Simulation summary

| compound | system | method | remark | result |
|---|---|---|---|---|
| clean Cu(111) surface | reaction RuO4 → RuO3* + O* at a full inhibitor layer of butyltrihydroxysilane (bound by Si(nBu)(OH)3 → SiC4H11O3* + ½ H2; 5.4 per nm²), in-plane cell area 1.48 nm² | rev-vdW-DF2//r2SCAN+rVV10 | not checked against measurements; the inhibitors move aside, over an unknown barrier; the reference layer relaxed to a lower form | reaction energy with the products still adsorbed, referenced to the separated reactants 2.66 eV |
| methylated amorphous SiO2 (a model of SiOCH), with 2.8 Si-CH3 and 1.4 OH per nm², carrying the product of O-H* + Ru(dmpd)2 → O-Ru(dmpd)* + Hdmpd | reaction Ru(dmpd)* + H2 → RuH(dmpd)* + H* (with that H on an atom that held the fragment), 1.45 nm² cell, gas at 10 Pa | transition-state theory on optB88-vdW//r2SCAN+rVV10 | not checked against measurements; one patch of a glass that a learned potential made; the precursor's own reaction is doubtful; the slab may have a lower form | common logarithm of the forward reaction rate coefficient (per second, from the adsorbed state) at 250 °C 2.6 |
| amorphous HfO<sub>2</sub> surface with an OH density of 6.7 nm⁻² | inhibitor layer of benzoic acid (bound by PhCOOH + OH* → C7H5O2* + H2O), in-plane cell area 1.19 nm², areal density of 0.8 molecules/nm² | r2SCAN+rVV10 | one patch of a glass that a learned potential made | fractional coverage based on van der Waals radii 0.20; largest pinhole diameter 8.4 Å; average adsorbate height above the surface (to the top atom of each molecule) 4.8 Å |
| bare Ru(0001) against ZrO<sub>2</sub>(-111) (monoclinic, hydroxylated, 4.5 bridging OH per nm²) | initial uptake of bis(acetylacetonato)dicarbonylruthenium with no inhibitor, precursor partial pressure 10 Pa | transition-state theory on optB88-vdW//r2SCAN+rVV10 (no better than guessing on published processes) | r2SCAN+rVV10 missed its lab check on sticking probabilities; first steps on ideal surfaces, not a film's selectivity; the limits are for a further step that takes 1 s or no time; this approach missed its lab check on selectivity; uptake on Ru(0001) may be too high; uptake on ZrO2 may be too high | lower bound on log10 of the ratio of uptake rates, Ru(0001) to ZrO<sub>2</sub>, at 250 °C 0.0; lower bound on log10 of the ratio of uptake rates, Ru(0001) to ZrO<sub>2</sub>, at 350 °C 2.3; upper limit of the common logarithm of the uptake rate on Ru(0001) divided by that on ZrO<sub>2</sub>, 250 °C 1.9; upper limit of the common logarithm of the uptake rate on Ru(0001) divided by that on ZrO<sub>2</sub>, 350 °C 4.9 |